DFT results

tetragonal Li4NbO4 [I4/m], uniaxial strain ε = -3% along [100] / DFT (PBEsol) / lattice constant c: 3.294 Å / density: 3.257 g/cm³ / mean distance to the nearest neighbour: 1.916 Å / shortest distance from Nb to its first shell of neighbours: 1.931 Å / longest distance from Nb to its first shell of neighbours: 1.935 Å / mean transverse strain: 1.087 %
rhombohedral Sb2Te3 [R-3m], uniaxial strain ε = +3% along [11-20] / PBE+D3(BJ) / lattice constant c: 29.46 Å / density: 6.552 g/cm³ / mean distance to the nearest neighbour: 3.033 Å / shortest distance from Te to its first shell of neighbours: 3.003 Å / longest distance from Te to its first shell of neighbours: 3.164 Å / mean transverse strain: -0.995 % [measured: unstrained Sb2Te3 (R-3m): density 6.5 g/cm³ (300 K); unstrained Sb2Te3 (tetradymite type, R-3m): a = 4.264, c = 30.453 Å]
matlockite-type BaFI [P4/nmm] / DFT (r2SCAN) (remark: doubtful) / lattice constant c: 8.038 Å [measured: a = 4.66, c = 7.95 Å (E0_1 type)]
tetragonal TiMo5 [P4/mmm], uniaxial strain ε = -1% along [100] / DFT (PBE) / lattice constant c: 9.552 Å / density: 9.274 g/cm³ / mean distance to the nearest neighbour: 2.722 Å / shortest distance from Mo to its first shell of neighbours: 2.708 Å / longest distance from Mo to its first shell of neighbours: 2.757 Å / mean transverse strain: 0.276 %